DFT results

Crystal  Space group  Case  Theory  Closest hydrogen–germanium distance, charge state +1 [Å]  off-centre displacement of the H atom at charge +1 [Å]
rutile germanium(IV) oxide  #136  H-on-O substitution  HSE06  1.84  0.12